Computed values

r2SCAN gives GdYCu₂O₂Te₂ (#99) a quadrupole coupling size (O) of 0.232 MHz and a highest NQR line (O) of 0.064 MHz.
r2SCAN predicts that Sr2ScTiO6 (C2/m) has a quadrupole coupling size (Sc) of 1.46 MHz, a highest NQR line (Sc) of 0.308 MHz, a field gradient Vzz (Ti) of -0.21 ×10²¹ V/m², a field gradient's asymmetry (Ti) of 0.57, a quadrupole coupling size (Ti) of 1.28 MHz and a highest NQR line (Ti) of 0.265 MHz.
r2SCAN+U predicts that BaSr₂CoF₈ (#10) has a quadrupole coupling size (Sr) of 22.2 MHz, a highest NQR line (Sr) of 3.70 MHz, a field gradient Vzz (Co) of 6.35 ×10²¹ V/m², a field gradient's asymmetry (Co) of 0.06, a quadrupole coupling size (Co) of 64.5 MHz and a highest NQR line (Co) of 13.8 MHz.
r2SCAN+U gives CuAs₂O₆ (#15) a quadrupole coupling size (As) of 115 MHz and a highest NQR line (As) of 59.5 MHz.
r2SCAN predicts that Pd6Ge2S (P-62m) has a quadrupole coupling size (S) of 9.85 MHz and a highest NQR line (S) of 4.92 MHz.
r2SCAN predicts that Ba2PdH2S10O34 (P-1) has a quadrupole coupling size (H) of 0.175 MHz and a highest NQR line (H) of 0.139 MHz.
r2SCAN predicts that Sr₂GaGe₆ (#12) has a quadrupole coupling size (Ga) of 20.5 MHz and a highest NQR line (Ga) of 10.2 MHz.
r2SCAN gives NH₄CaCl₃ (#26) a quadrupole coupling size (N) of 0.108 MHz and a highest NQR line (N) of 0.108 MHz.
r2SCAN+rVV10 predicts that TlHIBr (R3m) has a quadrupole coupling size (Br) of 338 MHz and a highest NQR line (Br) of 169 MHz.
r2SCAN predicts that Ti3V3Sn2 (R32) has a quadrupole coupling size (V) of 1.73 MHz, a highest NQR line (V) of 0.359 MHz, a field gradient Vzz (Sn) of 2.02 ×10²¹ V/m² and a field gradient's asymmetry (Sn) of 0.00.
r2SCAN predicts that SrZnGe₂ (#63) has a quadrupole coupling size (Zn) of 5.53 MHz and a highest NQR line (Zn) of 1.60 MHz.
r2SCAN gives Mg₂ZrRh₃ (#164) a quadrupole coupling size (Zr) of 12.5 MHz and a highest NQR line (Zr) of 3.75 MHz.
r2SCAN gives Co₂AlSi₂ (#164) a quadrupole coupling size (Al) of 14.8 MHz, a highest NQR line (Al) of 4.43 MHz, a field gradient Vzz (Si) of -4.29 ×10²¹ V/m² and a field gradient's asymmetry (Si) of 0.00.
r2SCAN gives Cu8Zn2Al (Immm) a quadrupole coupling size (Al) of 2.45 MHz and a highest NQR line (Al) of 0.709 MHz.
r2SCAN gives TiCu₂Zn₄ (#65) a quadrupole coupling size (Cu) of 12.5 MHz and a highest NQR line (Cu) of 6.53 MHz.
r2SCAN+rVV10 predicts that Rb₇AuO₂I₂ (#44) has a quadrupole coupling size (I) of 63.4 MHz and a highest NQR line (I) of 17.4 MHz.
r2SCAN predicts that Pd₂Au₆Al (#12) has a quadrupole coupling size (Al) of 7.89 MHz and a highest NQR line (Al) of 2.17 MHz.
r2SCAN predicts that Sc₄Hf₃TiN₈ (#166) has a quadrupole coupling size (Ti) of 2.09 MHz and a highest NQR line (Ti) of 0.448 MHz.
r2SCAN predicts that Na₂ScF₅ (#63) has a quadrupole coupling size (Sc) of 20.3 MHz and a highest NQR line (Sc) of 4.16 MHz.
r2SCAN gives Ca2Ir4Ge3Sb (P-4m2) a quadrupole coupling size (Sb) of 180 MHz and a highest NQR line (Sb) of 54.1 MHz.
r2SCAN+U predicts that Mg₂Cr₂O₇ (#12) has a quadrupole coupling size (Cr) of 2.64 MHz and a highest NQR line (Cr) of 1.40 MHz.
r2SCAN+U+rVV10 gives MnGaIBr₄ (#2) a quadrupole coupling size (Ga) of 12.3 MHz, a highest NQR line (Ga) of 6.25 MHz, a field gradient Vzz (I) of -22.9 ×10²¹ V/m², a field gradient's asymmetry (I) of 0.20, a quadrupole coupling size (I) of 381 MHz and a highest NQR line (I) of 113 MHz.
r2SCAN gives ScZnAl (#74) a quadrupole coupling size (Zn) of 5.71 MHz, a highest NQR line (Zn) of 1.71 MHz, a field gradient Vzz (Al) of 1.27 ×10²¹ V/m², a field gradient's asymmetry (Al) of 0.13, a quadrupole coupling size (Al) of 4.49 MHz and a highest NQR line (Al) of 1.34 MHz.
r2SCAN+U gives MnCrF₅ (#15) a quadrupole coupling size (Cr) of 15.0 MHz and a highest NQR line (Cr) of 8.10 MHz.
r2SCAN predicts that Mg₃PdIn₃Ge₂ (#189) has a quadrupole coupling size (Pd) of 77.9 MHz, a highest NQR line (Pd) of 23.4 MHz, a field gradient Vzz (In) of 4.72 ×10²¹ V/m², a field gradient's asymmetry (In) of 0.91, a quadrupole coupling size (In) of 88.1 MHz and a highest NQR line (In) of 13.6 MHz.
r2SCAN predicts that MgZrPd₂Ga₂ (#164) has a quadrupole coupling size (Zr) of 14.6 MHz, a highest NQR line (Zr) of 4.37 MHz, a field gradient Vzz (Pd) of 10.1 ×10²¹ V/m², a field gradient's asymmetry (Pd) of 0.00, a quadrupole coupling size (Pd) of 161 MHz and a highest NQR line (Pd) of 48.3 MHz.
r2SCAN gives Sr₂CoRh₂ (#71) a quadrupole coupling size (Co) of 6.45 MHz, a highest NQR line (Co) of 1.28 MHz, a field gradient Vzz (Rh) of -5.93 ×10²¹ V/m² and a field gradient's asymmetry (Rh) of 0.42.
r2SCAN gives Y₂NiRuZn (#44) a quadrupole coupling size (Zn) of 24.2 MHz and a highest NQR line (Zn) of 6.98 MHz.
r2SCAN predicts that RbCuPdSe₅ (#11) has a quadrupole coupling size (Cu) of 17.6 MHz and a highest NQR line (Cu) of 8.80 MHz.
r2SCAN predicts that Sr₂BiIrO₆ (#14) has a quadrupole coupling size (Bi) of 65.7 MHz and a highest NQR line (Bi) of 10.6 MHz.
r2SCAN+rVV10 predicts that KInAs (C2/m) has a quadrupole coupling size (In) of 117 MHz, a highest NQR line (In) of 18.7 MHz, a field gradient Vzz (As) of 4.60 ×10²¹ V/m², a field gradient's asymmetry (As) of 0.73, a quadrupole coupling size (As) of 34.6 MHz and a highest NQR line (As) of 18.8 MHz.
r2SCAN+rVV10 predicts that Cs2RbInBi2 (Ibam) has a quadrupole coupling size (Rb) of 17.9 MHz, a highest NQR line (Rb) of 9.52 MHz, a field gradient Vzz (In) of 0.87 ×10²¹ V/m², a field gradient's asymmetry (In) of 0.69, a quadrupole coupling size (In) of 16.2 MHz and a highest NQR line (In) of 2.59 MHz.